First-principles data

At the r²SCAN level, Mg3ZnCd (Cm) shows a density of states within about 0.4 eV of the Fermi level of 0.297 states/eV per atom and a highest zone-centre vibration of the computed cell of 292.9 cm⁻¹.
At the rev-vdW-DF2 level, ZnCo2Ga (Fm-3m, No. 225) shows a density of states within about 0.2 eV of the Fermi level of 0.561 states/eV per atom and a mean Fermi velocity of 3.783 10⁵ m/s.
According to r²SCAN, BaYCuSe3 (Cmcm, No. 63) (-1% biaxial strain in the (001) plane) has a static permittivity of 14.5.
According to r²SCAN, SrAg2SiSSe3 (P1, No. 1) (remark: without LO-TO splitting) has a top optical phonon of 494 cm⁻¹.
At the GGA-PBEsol level, HfNb3AuIn (P1, No. 1) (remark: without LO-TO splitting) shows a top optical phonon of 220 cm⁻¹.
According to DFT-LDA, Ba3Sc2ZrO9 (P-3m1, No. 164) (+3% biaxial strain in the (11-20) plane) has a calculated band gap of 0.00 eV.
At the HISS level, PtGe (platinum monogermanide) (P213, No. 198) (remark: doubtful) shows a density of states within about 0.2 eV of the Fermi level of 0.267 states/eV per atom.
At the r²SCAN level, Ti2CuGe (P4/mmm, No. 123) (+1% biaxial strain in the (001) plane, other dimensions held) shows a density of states within about 0.2 eV of the Fermi level of 0.935 states/eV per atom, a mean Fermi velocity of 2.618 10⁵ m/s, an energy relative to the unstrained cell of 2.667 meV/atom and a mean in-plane stress, positive in tension of 2.715 GPa.
At the HSE06+D3(BJ) level, InAl2S3 (C2/m, No. 12) shows a bulk modulus of 33 GPa.
According to MGGAC, MnPt5 (P4/mmm, No. 123) (remark: not the ground state) has a net moment of 0.81 μB per atom.
According to r²SCAN, Ca2Pt5AuAl4 (Cmmm, No. 65) (remark: doubtful) has a density of states within about 0.4 eV of the Fermi level of 0.280 states/eV per atom and an energy of mixing from CaPt3Al2 and CaAu3Al2 in the P6/mmm structure of 3.080 meV/atom.
According to SCAN+rVV10, AuCu3 (Pmm2, No. 25) has a density of states within about 0.2 eV of the Fermi level of 0.290 states/eV per atom and a mean Fermi velocity of 8.896 10⁵ m/s.
At the M05-2X level, SiGe3O8 (C2, No. 5) shows a calculated band gap of 9.37 eV.
At the PET-OMat-S (machine-learned potential) level, Fe2Zn2Ge (P-3m1, No. 164) (remark: without LO-TO splitting) shows a top optical phonon of 279 cm⁻¹.
According to GGA-PBEsol, YAlSi (I41md) has an energy of formation of -0.66 eV per atom.
At the r²SCAN level, Na2CdSnCl6 (R3, No. 146) shows an energy of formation of -1.57 eV per atom.
At the HSE level, BaMnSb (P4/nmm) (remark: not the ground state) shows an elastic constant C13 of 27.34 GPa, an elastic constant C33 of 40.09 GPa, an elastic constant C44 of 17.85 GPa, a largest spin moment on one atom of 4.437 μB, a Poisson's ratio (Hill average) of 0.272 and a longitudinal speed of sound in a polycrystal of 3.299 km/s.
At the GGA-PBEsol level, InAl3N3As (P3m1, No. 156) shows a volume of 14.2 Å³ per atom.
According to MACE-MPA-0 (machine-learned potential), TaAu5 (C2/m) (remark: doubtful: it relaxed to a cell whose proportions differ from the given one's by over 8%) has a volume of 17.9 Å³ per atom.
At the r2SCAN+D3(BJ) level, ZrTeS4 (P2/m, No. 10) shows an energy of formation of -0.94 eV per atom.
According to GGA-PBEsol, Cu2In (C2/c) has a lowest optical phonon at the zone centre (negative if imaginary) of 46.28 cm⁻¹.
At the rVV10 level, Zr3S2Se2Te2 (P3m1, No. 156) (remark: without LO-TO splitting) shows a top optical phonon of 286 cm⁻¹.
At the r²SCAN level, BaCaPt2N2 (P-4m2, No. 115) (remark: doubtful: two programs disagree under PBEsol) shows a Drude plasma energy (along c) of 0.922 eV and a resistivity times mean free path, ρλ (along c) of 386.3 10⁻¹⁶ Ω m².
At the B3LYP+SOC level, IrN2 (P21/c) shows a volume of 9.4 Å³ per atom.